Simulation summary

Q: What does DFT (r2SCAN) give for Mg2Pb (space group Fm-3m)?
A: The cohesive energy is 2.25 eV per atom.

Task: estimate the DFT (r2SCAN) result for Ti<sub>3</sub>O<sub>5</sub>(OH)<sub>2</sub> (trititanic acid) (space group C2/m, #12).
Answer: cohesive energy 5.89 eV per atom

Task: estimate the RPA result for Co<sub>2</sub>Si (dicobalt silicide) (space group Pnma, #62) (on the r2SCAN structure).
Answer: cohesive energy 4.59 eV per atom

Task: estimate the DFT (r2SCAN) result for CeRu4P12 (space group Im-3).
Answer: cohesive energy 4.88 eV per atom

Q: What does DFT (r2SCAN) give for hexagonal InGaO3 (space group P63/mmc)?
A: The cohesive energy is 4.69 eV per atom.

Q: What does r2SCAN+rVV10 give for cubic perovskite strontium germanate?
A: The cohesive energy is 5.44 eV per atom.

Task: estimate the DFT (r2SCAN) result for 1T-vanadium diselenide.
Answer: cohesive energy 4.08 eV per atom

Q: What does DFT (r2SCAN) give for AlRe<sub>2</sub> (space group I4/mmm, #139)?
A: The cohesive energy is 6.53 eV per atom.

Experiment gives PbBr2 (Pnma) a cohesive energy of 166.3 kcal/mol.
Q: What does DFT (r2SCAN) give for cotunnite-type lead dibromide (space group Pnma, #62)?
A: The cohesive energy is 2.88 eV per atom.

Task: estimate the r2SCAN+rVV10 result for orthopyroxene manganese metagermanate.
Answer: cohesive energy 5.14 eV per atom

Task: estimate the DFT (r2SCAN) result for MnP-type chromium arsenide.
Answer: cohesive energy 3.57 eV per atom

Q: What does r2SCAN+rVV10 give for A15 AuZr<sub>3</sub>?
A: The cohesive energy is 5.82 eV per atom.

Q: What does r2SCAN+rVV10 give for TiS<sub>3</sub> (titanium trisulfide) (space group P2<sub>1</sub>/m, #11)?
A: The cohesive energy is 4.70 eV per atom.

Measurements on Sc (P63/mmc) find a cohesive energy of 377.8 kJ/mol.
Q: What does DFT (r2SCAN) give for alpha-scandium?
A: The cohesive energy is 4.03 eV per atom.

Task: estimate the DFT (r2SCAN) result for MnP-type palladium monogermanide (space group Pnma, #62).
Answer: cohesive energy 4.41 eV per atom

Measurements on TiN (Fm-3m) find a cohesive energy of 6.63 eV per atom (cubic, atomization energy from thermochemical data at 298 K).
Q: What does RPA give for TiN (titanium mononitride) (on the r2SCAN structure)?
A: The cohesive energy is 6.45 eV per atom.

Task: estimate the r2SCAN+rVV10 result for stannite CZGSe (space group I-42m, #121).
Answer: cohesive energy 3.52 eV per atom

In the lab, HgSe (F-43m) shows a cohesive energy of 80 kcal/mol, or 1.73 eV per atom.
Task: estimate the DFT (r2SCAN) result for zinc-blende mercuric selenide.
Answer: cohesive energy 1.75 eV per atom

Task: estimate the DFT (r2SCAN) result for cubic BZO (space group Pm-3m, #221).
Answer: cohesive energy 6.83 eV per atom

Q: What does diffusion Monte Carlo give for o-lithium tetrahydroborate (on the r2SCAN structure)?
A: The cohesive energy is 3.23 eV per atom.

Q: What does DFT (r2SCAN) give for vacancy-ordered double perovskite Cs2TeBr6 (space group Fm-3m)?
A: The cohesive energy is 2.54 eV per atom.

Q: What does r2SCAN+rVV10 give for Co3S4 (space group Fd-3m)?
A: The cohesive energy is 4.46 eV per atom.

Q: What does DFT (r2SCAN) give for Cr<sub>3</sub>Si (trichromium silicide) (space group Pm-3n, #223)?
A: The cohesive energy is 3.94 eV per atom.

Q: What does DFT (r2SCAN) give for YAG (yttrium aluminum garnet) (space group Ia-3d, #230)?
A: The cohesive energy is 6.80 eV per atom.

Q: What does DFT (r2SCAN) give for Zr2Ga (space group I4/mcm)?
A: The cohesive energy is 5.26 eV per atom.

Q: What does DFT (r2SCAN) give for pyrite cobalt disulfide?
A: The cohesive energy is 4.01 eV per atom.

In the lab, CaH2 (Pnma) shows a cohesive energy of 2.75 eV per atom.
Q: What does AFQMC give for cotunnite-type CaH2 (space group Pnma) (on the r2SCAN structure)?
A: The cohesive energy is 2.81 eV per atom.

Task: estimate the r2SCAN+rVV10 result for Au<sub>3</sub>Ba<sub>4</sub>Ge<sub>20</sub> (space group Pm-3n, #223).
Answer: cohesive energy 4.14 eV per atom

Task: estimate the RPA result for AlB2-type yttrium diboride (space group P6/mmm, #191) (on the r2SCAN structure).
Answer: cohesive energy 5.81 eV per atom

Task: estimate the DFT (r2SCAN) result for Ba(IO<sub>3</sub>)<sub>2</sub>·H<sub>2</sub>O (space group C2/c, #15).
Answer: cohesive energy 3.54 eV per atom

In experiments on BaO (Fm-3m), the cohesive energy is 5.1 eV per atom (six-coordinate structure).
Task: estimate the diffusion Monte Carlo result for rock-salt barium monoxide (on the r2SCAN structure).
Answer: cohesive energy 5.04 eV per atom

Q: What does r2SCAN+rVV10 give for langbeinite-type thallium cadmium sulfate?
A: The cohesive energy is 4.19 eV per atom.